{"formula": "NaLuO2", "sg": "R-3m", "case": "(10-14) surface", "xc": "r2SCAN+rVV10", "valence band maximum below the vacuum level [eV]": 4.53}
{"formula": "RbLaSiO4", "sg": "Pnma", "case": "(101) facet", "xc": "DFT-r2SCAN", "valence band maximum below the vacuum level [eV]": 4.74}
{"formula": "spinel Hf3N4", "case": "(100) facet", "xc": "DFT-r2SCAN", "valence band maximum below the vacuum level [eV]": 4.70}
{"formula": "Na3Be2ZnP3", "sg": "Cmcm", "case": "(001) facet", "xc": "DFT-r2SCAN", "valence band maximum below the vacuum level [eV]": 1.84}